DFT results

compound, case, theory, remark, areal density of O(film)–W(electrode) contacts [per nm²], "minimum d(O–W) across the interface (film O, electrode W) [Å]", interatomic distance averaged over O(film)···W(electrode) contacts [Å], areal density of Al(film)–W(electrode) contacts [per nm²], "minimum d(Al–W) across the interface (film Al, electrode W) [Å]", interatomic distance averaged over Al(film)···W(electrode) contacts [Å]
polar Pca2_1 Hf0.5Zr0.5O2(001) slab between the (110) faces of two tungsten electrodes shorted together, "8 cation planes thick, ordered alloy, bcc W strained to fit the film, abrupt single-domain model, polarization counted from cubic fluorite, with Al in place of all the outermost cations and 1/2 O removed for each outermost cation at its top interface, polarized toward the top interface, at the interface that the polarization points toward", r2SCAN+rVV10, not checked against measurements; the film reconstructed here, 6.3, 2.03, 2.10, 20.2, 2.58, 3.03